{"formula": "CaCdO2", "sg": "P3121", "xc": "DFT (PBEsol)", "second-order elastic constant C33 [GPa]": 123.5, "second-order elastic constant C44 [GPa]": 16.43, "Poisson's ratio νH in the Hill approximation": 0.396, "isotropic aggregate VP [km/s]": 5.013, "transverse sound velocity vt of the polycrystalline aggregate [km/s]": 2.076, "elastic-constant Debye temperature TD [K]": 277.8}
{"formula": "Nb4Au", "sg": "I4/m", "xc": "DFT (PBEsol)", "second-order elastic constant C33 [GPa]": 246.6, "second-order elastic constant C44 [GPa]": 64.53, "Poisson's ratio νH in the Hill approximation": 0.357, "isotropic aggregate VP [km/s]": 4.957, "transverse sound velocity vt of the polycrystalline aggregate [km/s]": 2.340, "elastic-constant Debye temperature TD [K]": 302.3}
{"formula": "CaAuZn2Si", "sg": "I4mm", "xc": "HSE06 hybrid DFT", "second-order elastic constant C33 [GPa]": 130.1, "second-order elastic constant C44 [GPa]": 32.00, "Poisson's ratio νH in the Hill approximation": 0.302, "isotropic aggregate VP [km/s]": 4.237, "transverse sound velocity vt of the polycrystalline aggregate [km/s]": 2.258, "elastic-constant Debye temperature TD [K]": 280.9}
{"formula": "Ta3AuZn2", "sg": "P4/mmm", "xc": "DFT (PBEsol)", "second-order elastic constant C33 [GPa]": 255.9, "second-order elastic constant C44 [GPa]": 133.4, "Poisson's ratio νH in the Hill approximation": 0.310, "isotropic aggregate VP [km/s]": 4.418, "transverse sound velocity vt of the polycrystalline aggregate [km/s]": 2.319, "elastic-constant Debye temperature TD [K]": 306.9}